Computed values

- LaAl3, (0001) film, about 9 Å thick: HSE06 hybrid DFT calculated band-gap energy 0.00 eV